Computed values

We ran DFT-r2SCAN on ordered Mg0.6Zn0.4O (space group Cmcm) and found that its volume is 9.5 Å³ per atom. We ran DFT-HSE06 on Cs3CoFe3O8 (space group Cc) and found that its volume is 19.3 Å³ per atom. When Ca2CrSiO7·3H2O (space group R3) is calculated with r2SCAN+rVV10, the volume is 10.3 Å³ per atom. When LiNiCr4S8 (space group F-43m) is calculated with DFT-r2SCAN, the volume is 17.3 Å³ per atom.